Computed values

formula	space group	case	functional	remark	result
TiNb10	C2/m, no. 12	Mo at the Nb position (Mo_Nb) (site 1 of 5), site fraction 1/30	r2SCAN meta-GGA	-	DOS within ~0.4 eV of EF 1.359 states/eV per atom
ZrSn3S6Se2	P3m1, no. 156	Te at the Se position (Te_Se) (next to 3 Zr), site fraction 1/6	DFT-LDA	doubtful: the smearing may have much effect on the result	calculated HOMO-LUMO gap 0.038 eV
Ta4Nb4Cr12Co3Ni	C2/m	-	r2SCAN meta-GGA	-	DOS within ~0.4 eV of EF 0.901 states/eV per atom; spin polarisation near the Fermi level -8.71 %; largest local magnetic moment (spin contribution) 1.572 Bohr magnetons
RuCo3	P-3m1, no. 164	(10-10) surface plane, 8.9 Å thick film	r2SCAN meta-GGA	-	DOS within ~0.2 eV of EF 0.909 states/eV per atom; spin polarisation near the Fermi level -34.15 %; largest local magnetic moment (spin contribution) 2.082 Bohr magnetons